When hexagonal YHg₂ [No. 191] is calculated with r2SCAN, the electronic density of states near the Fermi level (within about 0.2 eV) is 0.597 states/eV per atom and the mean Fermi velocity ⟨v_F⟩ is 5.991 10⁵ m/s. When rhombohedral Zn₇S₂Se₃Te₂ [No. 160] is calculated with HSE12s, the conduction-band effective mass is 0.16 m₀. When rhombohedral Ti₂CAs [No. 160] is calculated with SevenNet-0 (machine-learned potential), the bulk modulus is 155 GPa. When tetragonal TaHfSi₂P₂ [No. 99] is calculated with vdW-DF-cx, the electronic density of states near the Fermi level (within about 0.2 eV) is 0.205 states/eV per atom.